DFT results

We ran PBEsol on hexagonal PtY in P6_3/mmc and found that its incompressibility is 110 GPa.

When monoclinic Ge2KLiS6Y2 in P2_1/m is calculated with PBEsol, the incompressibility is 21 GPa.